A C atom (in C6H17HfN2O; bonded to 3 H and C; one of 2 alike) of the adsorbed product of the step O-Hf(NEtMe)3* + H2O → O-Hf(NEtMe)2(OH)* + HNEtMe (earlier: Hf(NEtMe)4 binds at O-H and loses NEtMe as HNEtMe) on α-cristobalite SiO2(101) with 4.9 single silanols per nm² (coverage 0.61 per nm²) was studied in HSE06 ΔSCF on r2SCAN+rVV10 geometries (remark: its lab check passed, but had no case like this; the product may have lower forms), where its binding energy E$_{b}$ of the carbon 1s level with respect to the vacuum level of the surface without adsorbates (calibrated to one measured line) equals 289.70 eV.